formula, system, method, remark, minimum Al-Ni distance from the solute [Å], minimum Al-Si distance from the solute [Å], minimum Al-Ta distance from the solute [Å], q_Bader of the Al solute [e], Voronoi volume of the Al solute [Å3]
Al substituting for Si at the coincidence interface of Pnma NiSi(010) with Ta-terminated WC-type TaN(0001), "most stable site, one solute atom per 1.42 nm², matched at 5:19 surface cells, rotated by 7.4°, TaN strained by 3.5% and -3%", r2SCAN, "an idealized interface, with no sites tried inside the TaN", 2.36, 2.62, 2.65, 1.68, 13.9